DFT results

Task: estimate the LDA result for a parallel bilayer of MoS2 in AbA AbA stacking (under a vertical pressure of 0.5 GPa, sites lettered from the bottom, anions in capitals) (remark: not checked against measurements).
Answer: stacking energy (enthalpy) relative to AbA BcB 89.24 meV per unit cell and vertical separation between the closest atomic planes of neighboring layers 3.559 angstrom

Task: estimate the r2SCAN+rVV10 result for a parallel bilayer of H-MoTe2 with its upper layer shifted 5/12 of the cell's long diagonal from AbA AbA stacking (under a vertical pressure of 0.5 GPa, sites lettered from the bottom, anions in capitals, AbA BcB is at 1/3) (remark: not checked against measurements).
Answer: stacking energy (enthalpy) relative to AbA BcB 13.01 meV per unit cell, vertical separation between the closest atomic planes of neighboring layers 3.557 angstrom and electrostatic potential jump from the vacuum below to the vacuum above -38.9 mV

Task: estimate the optB86b-vdW result for the midpoint geometry between the AbA-BcB and AbA-CaC stacking orders of R-type bilayer WSe2 (P⊥ = 4 GPa, sites bottom → top, anions uppercase) (remark: not checked against measurements; sensitive to the choice of valence shells).
Answer: stacking energy (enthalpy) relative to AbA BcB 41.14 meV per unit cell and vertical separation between the closest atomic planes of neighboring layers 2.955 angstrom